[hybrid DFT (HSE06)] trigonal RbMgInBr₆ [P312, #149], keeping the RbCdInBr₆ lattice: computed band gap = 3.96 eV